Simulation summary

Crystal, Case, Theory, Remark, Result
"t-Hf₀.₅Zr₀.₅O₂ (101) slab in vacuum (P42/nmc, 8 cation layers)", "indexed on a 3.6 × 3.6 × 5.2 Å cell, Hf and Zr in alternate planes, with 4 × (O replaced by 2 F) on each face per 45 Å² cell", r²SCAN+rVV10, "not checked against measurements; the film left that phase as it relaxed, and what it became depends on the search", mean bond length of F bound to 1 cation (at the face with the higher vacuum level) 1.88 Å; mean Bader charge of F bound to 1 cation (at the face with the higher vacuum level) -0.65 e; ⟨M–F⟩ bond length of 2-coordinated F at the higher-vacuum-level termination 2.17 angstrom; mean Bader charge on F atoms coordinated to 2 cations on the higher-vacuum-level face -0.76 e; ⟨M–F⟩ bond length of 3-coordinated F at the higher-vacuum-level termination 2.24 angstrom; mean Bader charge on F atoms coordinated to 3 cations on the higher-vacuum-level face -0.79 e
"unsupported c-ZrO₂(111) film (P-43m, 5 cation layers)", with 2 × (O replaced by 2 F) on each face per 45 Å² cell, r²SCAN+rVV10, "not checked against measurements; the film left that phase as it relaxed, and what it became depends on the search", mean cation–fluorine bond length for 1-fold coordinated surface fluorine 1.89 angstrom; mean q_Bader of surface F bound to 1 cation -0.66 e; mean cation–F bond length for 3-coordinate F at the surface 2.33 angstrom; Bader partial charge averaged over surface fluorine atoms bridging 3 cations -0.78 e; mean cation–O bond length for 3-coordinate O at the surface 2.13 angstrom; Bader partial charge averaged over surface oxygen atoms bridging 3 cations -1.32 e
a free-standing (001) film of 6 cation layers cut from antipolar orthorhombic (Pbca) HfO2, "indexed on a 10.0 × 5.2 × 5.0 Å cell, with 2 × (O replaced by 2 F) on each face per 52 Å² cell", r²SCAN+rVV10, not checked against measurements, mean cation–fluorine bond length for 1-fold coordinated surface fluorine 1.90 angstrom; mean q_Bader of surface F bound to 1 cation -0.68 e; mean cation–F bond length for 2-coordinate F at the surface 2.13 angstrom; Bader partial charge averaged over surface fluorine atoms bridging 2 cations -0.77 e; mean cation–O bond length for 3-coordinate O at the surface 2.10 angstrom; Bader partial charge averaged over surface oxygen atoms bridging 3 cations -1.30 e